Calculated properties

| Formula | Symmetry | System | Method | Remark | Result |
|---|---|---|---|---|---|
| Mg14SnSb | Amm2, orthorhombic | neutral antimony-on-magnesium antisite (Sb(Mg)) (site 4 of 7), periodic cell with 32 atoms | DFT (LDA) | doubtful | near-Fermi-level density of states (DOS, window half-width ≈ 0.4 eV) 0.400 states/eV per atom |
| Ca3Cu2O4Cl2 | I4/mmm | neutral F interstitial, 44-atom cell | r2SCAN+D4 | - | near-Fermi-level density of states (DOS, window half-width ≈ 0.4 eV) 0.148 states/eV per atom |
| HfZr2N3 | I4/mmm | Pb substituting for Hf, 1 in 5 | DFT-PBE | - | near-Fermi-level density of states (DOS, window half-width ≈ 0.4 eV) 0.317 states/eV per atom |
| InGaAsSb | R3m | P substituting for As, under +1.5% of biaxial strain in the (0001) plane (on the ordered crystal's own axes), 1 in 7 | DFT-PBEsol | - | near-Fermi-level density of states (DOS, window half-width ≈ 0.4 eV) 0.117 states/eV per atom |
| TiNb2N3 | Cmcm, orthorhombic | - | DFT-PBEsol | - | near-Fermi-level density of states (DOS, window half-width ≈ 0.4 eV) 0.371 states/eV per atom; Voigt–Reuss–Hill shear modulus 191.1 GPa; isotropic Young's modulus in the Voigt–Reuss–Hill (VRH) scheme 479.4 GPa; Poisson's ratio (Hill) 0.254; polycrystalline longitudinal sound velocity 8.751 km s⁻¹; aggregate shear-wave velocity VS 5.024 km s⁻¹ |
| ZrWN2 | P-6m2, hexagonal | neutral tungsten vacancy (V(W)), periodic cell with 32 atoms | DFT-PBEsol | - | near-Fermi-level density of states (DOS, window half-width ≈ 0.4 eV) 0.388 states/eV per atom |
| MoVS4 | P-6m2, hexagonal | - | PBE+D3(BJ) | - | near-Fermi-level density of states (DOS, window half-width ≈ 0.4 eV) 0.284 states/eV per atom; spin polarisation in the vicinity of the Fermi level -20.32 %; maximum spin magnetic moment on a single atom 0.693 Bohr magnetons |
| PdNi3Si4 | P2_1/m, monoclinic | - | DFT-PBE | - | near-Fermi-level density of states (DOS, window half-width ≈ 0.4 eV) 0.308 states/eV per atom |
| CrFeN2 | P3m1, trigonal | - | DFT-PBE | - | near-Fermi-level density of states (DOS, window half-width ≈ 0.4 eV) 0.729 states/eV per atom; spin polarisation in the vicinity of the Fermi level 3.79 %; maximum spin magnetic moment on a single atom 1.722 Bohr magnetons |
| WMoTe4 | Pmn21 | - | r2SCAN+rVV10 | - | near-Fermi-level density of states (DOS, window half-width ≈ 0.4 eV) 0.251 states/eV per atom |
| TaNbAl6 | C2/m, monoclinic | neutral aluminum vacancy (V(Al)) (next to 8 Al, 3 Nb and 1 Ta), periodic cell with 24 atoms | DFT-PBEsol | - | near-Fermi-level density of states (DOS, window half-width ≈ 0.4 eV) 0.386 states/eV per atom |
| Zr4Al2CN | P-3m1, trigonal | neutral aluminum vacancy (V(Al)), periodic cell with 32 atoms | DFT-PBEsol | - | near-Fermi-level density of states (DOS, window half-width ≈ 0.4 eV) 0.467 states/eV per atom |